Simulation summary

BiGaIn3 (space group P21/m) by r2SCAN+rVV10 => indium 5s occupation number per atom 1.3, barycentre of the filled part of the In 5s band referenced to the Fermi energy -4.71 eV, indium 5p occupation number per atom 1.7, gallium 4s occupation number per atom 1.2, barycentre of the filled part of the Ga 4s band referenced to the Fermi energy -5.78 eV, gallium 4p occupation number per atom 2.0
C3CrSc3 (space group Cmcm) by r2SCAN => scandium 3d occupation number per atom 1.7, chromium 3d occupation number per atom 5.0, barycentre of the filled part of the Cr 3d band referenced to the Fermi energy -2.66 eV, carbon 2p occupation number per atom 3.4, barycentre of the filled part of the C 2p band referenced to the Fermi energy -2.77 eV
BeKO9P3 (space group P212121) by r2SCAN => potassium 3p occupation number per atom 6.0, K 3p-band center vs. VBM (occupied states) -10.23 eV, phosphorus 3p occupation number per atom 1.2, P 3p-band center vs. VBM (occupied states) -5.59 eV, oxygen 2p occupation number per atom 5.0, O 2p-band center vs. VBM (occupied states) -2.84 eV
Sc14TiZr (space group Amm2) by r2SCAN => scandium 3d occupation number per atom 1.9, barycentre of the filled part of the Sc 3d band referenced to the Fermi energy -0.93 eV, zirconium 4d occupation number per atom 3.3, barycentre of the filled part of the Zr 4d band referenced to the Fermi energy -0.99 eV, titanium 3d occupation number per atom 2.8, barycentre of the filled part of the Ti 3d band referenced to the Fermi energy -0.77 eV
indium dichloride (space group Pnna) by r2SCAN+rVV10 => indium 5s occupation number per atom 1.4, In 5s-band center vs. VBM (occupied states) -3.05 eV, indium 5p occupation number per atom 1.0, chlorine 3p occupation number per atom 5.4, Cl 3p-band center vs. VBM (occupied states) -2.74 eV
Li2Y2PaS6 (space group C2/m) by r2SCAN => yttrium 4d occupation number per atom 1.7, protactinium 6d occupation number per atom 2.4, protactinium 5f occupation number per atom 1.8, Pa 5f-band center vs. VBM (occupied states) -1.36 eV, sulfur 3p occupation number per atom 4.7, S 3p-band center vs. VBM (occupied states) -3.64 eV
KBeSbSe3 (space group P21/m) by r2SCAN+rVV10 => potassium 3p occupation number per atom 6.0, K 3p-band center vs. VBM (occupied states) -13.75 eV, antimony 5s occupation number per atom 1.9, Sb 5s-band center vs. VBM (occupied states) -7.98 eV, antimony 5p occupation number per atom 2.4, selenium 4p occupation number per atom 4.6
Al2LaPtZn (space group P4/nmm) by r2SCAN => lanthanum 5d occupation number per atom 2.3, barycentre of the filled part of the La 5d band referenced to the Fermi energy -2.27 eV, lanthanum 4f occupation number per atom 0.2, barycentre of the filled part of the La 4f band referenced to the Fermi energy -1.72 eV, platinum 5d occupation number per atom 9.0, barycentre of the filled part of the Pt 5d band referenced to the Fermi energy -3.75 eV
Ag2SbSe3 (space group Cmc21) by r2SCAN+rVV10 => silver 4d occupation number per atom 9.8, barycentre of the filled part of the Ag 4d band referenced to the Fermi energy -3.64 eV, antimony 5s occupation number per atom 1.8, barycentre of the filled part of the Sb 5s band referenced to the Fermi energy -9.08 eV, antimony 5p occupation number per atom 2.6, selenium 4p occupation number per atom 4.6
CaFeGe (space group P4/nmm) by r2SCAN => iron 3d occupation number per atom 6.7, barycentre of the filled part of the Fe 3d band referenced to the Fermi energy -2.72 eV, germanium 4s occupation number per atom 1.6, barycentre of the filled part of the Ge 4s band referenced to the Fermi energy -8.71 eV, germanium 4p occupation number per atom 3.9, barycentre of the filled part of the Ge 4p band referenced to the Fermi energy -2.49 eV
CuRbTe4Y2 (space group Cmcm) by r2SCAN+rVV10 => rubidium 4p occupation number per atom 6.0, Rb 4p-band center vs. VBM (occupied states) -11.28 eV, yttrium 4d occupation number per atom 1.9, copper 3d occupation number per atom 9.8, Cu 3d-band center vs. VBM (occupied states) -2.15 eV, tellurium 5s occupation number per atom 1.7
MoN4Ti4 (space group I4/m) by r2SCAN => titanium 3d occupation number per atom 2.5, barycentre of the filled part of the Ti 3d band referenced to the Fermi energy -3.55 eV, molybdenum 4d occupation number per atom 4.9, barycentre of the filled part of the Mo 4d band referenced to the Fermi energy -2.72 eV, nitrogen 2p occupation number per atom 4.1, barycentre of the filled part of the N 2p band referenced to the Fermi energy -5.70 eV
InPd12Zr3 (space group P4/mmm) by r2SCAN => zirconium 4d occupation number per atom 2.8, barycentre of the filled part of the Zr 4d band referenced to the Fermi energy -3.32 eV, palladium 4d occupation number per atom 9.3, barycentre of the filled part of the Pd 4d band referenced to the Fermi energy -3.21 eV, indium 5s occupation number per atom 1.2, barycentre of the filled part of the In 5s band referenced to the Fermi energy -5.76 eV
Ga3Mg2Y (space group P-3m1) by r2SCAN => yttrium 4d occupation number per atom 2.4, barycentre of the filled part of the Y 4d band referenced to the Fermi energy -2.54 eV, gallium 4s occupation number per atom 1.4, barycentre of the filled part of the Ga 4s band referenced to the Fermi energy -6.20 eV, gallium 4p occupation number per atom 2.5, barycentre of the filled part of the Ga 4p band referenced to the Fermi energy -2.64 eV
Cl6KRb2Sb (space group P21/c) by r2SCAN+rVV10 => rubidium 4p occupation number per atom 6.0, Rb 4p-band center vs. VBM (occupied states) -9.46 eV, potassium 3p occupation number per atom 6.0, K 3p-band center vs. VBM (occupied states) -12.16 eV, antimony 5s occupation number per atom 2.0, Sb 5s-band center vs. VBM (occupied states) -6.87 eV
GeN4SnZn2 (space group I-4) by r2SCAN => zinc 3d occupation number per atom 10, Zn 3d-band center vs. VBM (occupied states) -5.29 eV, tin 5s occupation number per atom 1.0, Sn 5s-band center vs. VBM (occupied states) -8.58 eV, tin 5p occupation number per atom 1.2, Sn 5p-band center vs. VBM (occupied states) -3.89 eV
Cl8FNp2 (space group P-1) by r2SCAN+rVV10 => fluorine 2p occupation number per atom 5.4, F 2p-band center vs. VBM (occupied states) -5.10 eV
As3Sc4Se (space group Cmmm) by r2SCAN => selenium 4p occupation number per atom 4.8, barycentre of the filled part of the Se 4p band referenced to the Fermi energy -4.78 eV
BaPdAsO6 (space group P312) by r2SCAN => barium 5p occupation number per atom 5.9, barycentre of the filled part of the Ba 5p band referenced to the Fermi energy -10.43 eV, palladium 4d occupation number per atom 7.7, barycentre of the filled part of the Pd 4d band referenced to the Fermi energy -4.04 eV, arsenic 4s occupation number per atom 0.6, barycentre of the filled part of the As 4s band referenced to the Fermi energy -8.91 eV
PdS4Se2V2 (space group C2/m) by r2SCAN+rVV10 => palladium 4d occupation number per atom 8.9, barycentre of the filled part of the Pd 4d band referenced to the Fermi energy -3.49 eV, vanadium 3d occupation number per atom 3.8, barycentre of the filled part of the V 3d band referenced to the Fermi energy -2.79 eV, selenium 4p occupation number per atom 4.2, barycentre of the filled part of the Se 4p band referenced to the Fermi energy -3.37 eV
C12H12BIN8Pb (space group P-1) by r2SCAN+rVV10 => carbon 2p occupation number per atom 2.7, C 2p-band center vs. VBM (occupied states) -5.37 eV, nitrogen 2p occupation number per atom 3.6, N 2p-band center vs. VBM (occupied states) -5.33 eV, hydrogen 1s occupation number per atom 0.7, H 1s-band center vs. VBM (occupied states) -7.04 eV
BeMnNaSe3 (space group Cmcm) by r2SCAN => manganese 3d occupation number per atom 5.3, barycentre of the filled part of the Mn 3d band referenced to the Fermi energy -3.46 eV, selenium 4p occupation number per atom 4.7, barycentre of the filled part of the Se 4p band referenced to the Fermi energy -2.95 eV
Y2ZnSnGe (space group Pmmn) by r2SCAN => tin 5p occupation number per atom 3.4, barycentre of the filled part of the Sn 5p band referenced to the Fermi energy -2.23 eV, germanium 4s occupation number per atom 1.4, barycentre of the filled part of the Ge 4s band referenced to the Fermi energy -8.33 eV, germanium 4p occupation number per atom 3.4, barycentre of the filled part of the Ge 4p band referenced to the Fermi energy -1.90 eV
Ge3Ni4Te (space group Pmm2) by r2SCAN => tellurium 5s occupation number per atom 1.8, barycentre of the filled part of the Te 5s band referenced to the Fermi energy -12.78 eV, tellurium 5p occupation number per atom 4.1, barycentre of the filled part of the Te 5p band referenced to the Fermi energy -4.94 eV
Y12Fe3In2 (space group I4/mmm) by r2SCAN => indium 5p occupation number per atom 2.7, barycentre of the filled part of the In 5p band referenced to the Fermi energy -1.53 eV
CuGa3Sm (space group I4mm) by r2SCAN => samarium 5d occupation number per atom 2.3, barycentre of the filled part of the Sm 5d band referenced to the Fermi energy -2.44 eV, copper 3d occupation number per atom 9.7, barycentre of the filled part of the Cu 3d band referenced to the Fermi energy -3.72 eV, gallium 4s occupation number per atom 1.1, barycentre of the filled part of the Ga 4s band referenced to the Fermi energy -6.71 eV
CaZn3Si2 (space group C2/m) by r2SCAN => zinc 3d occupation number per atom 10, barycentre of the filled part of the Zn 3d band referenced to the Fermi energy -8.17 eV, silicon 3p occupation number per atom 4.0, barycentre of the filled part of the Si 3p band referenced to the Fermi energy -3.62 eV
Ag2Na2Te4U (space group C2/m) by r2SCAN+rVV10 => silver 4d occupation number per atom 9.9, barycentre of the filled part of the Ag 4d band referenced to the Fermi energy -4.73 eV, uranium 6d occupation number per atom 2.5, uranium 5f occupation number per atom 3.0, barycentre of the filled part of the U 5f band referenced to the Fermi energy -1.10 eV, tellurium 5s occupation number per atom 1.7
Ge4Ir3PdSr2 (space group P-4m2) by r2SCAN => germanium 4p occupation number per atom 2.9, barycentre of the filled part of the Ge 4p band referenced to the Fermi energy -3.74 eV
AlCo2Pt2Ti2Zn (space group P-4m2) by r2SCAN => titanium 3d occupation number per atom 3.0, barycentre of the filled part of the Ti 3d band referenced to the Fermi energy -2.65 eV, cobalt 3d occupation number per atom 7.8, barycentre of the filled part of the Co 3d band referenced to the Fermi energy -2.43 eV, platinum 5d occupation number per atom 8.9, barycentre of the filled part of the Pt 5d band referenced to the Fermi energy -4.57 eV
CrFe4Ta (space group P-3m1) by r2SCAN => tantalum 5d occupation number per atom 4.1, barycentre of the filled part of the Ta 5d band referenced to the Fermi energy -2.62 eV, chromium 3d occupation number per atom 4.9, barycentre of the filled part of the Cr 3d band referenced to the Fermi energy -2.39 eV, iron 3d occupation number per atom 6.8, barycentre of the filled part of the Fe 3d band referenced to the Fermi energy -2.72 eV
Al3O8Pb2Sm (space group Pn-3m) by r2SCAN => aluminum 3p occupation number per atom 0.7, Al 3p-band center vs. VBM (occupied states) -3.25 eV, oxygen 2p occupation number per atom 5.1, O 2p-band center vs. VBM (occupied states) -2.09 eV